Simulation summary

[DFT-PBEsol] MoS3 (Imma, orthorhombic), +2% biaxial strain parallel to (001): lowest zone-center optical phonon frequency (negative if imaginary) = -87.94 1/cm
[rVV10] ZrPbPtS6 (P3m1, trigonal): lowest zone-center optical phonon frequency (negative if imaginary) = 21.21 1/cm
[MACE-MPA-0 (machine-learned potential)] NbIr7 (Fm-3m): lowest zone-center optical phonon frequency (negative if imaginary) = 85.65 1/cm
[DFT-PBEsol] NbSi3CGe3 (Amm2, orthorhombic): lowest zone-center optical phonon frequency (negative if imaginary) = -61.45 1/cm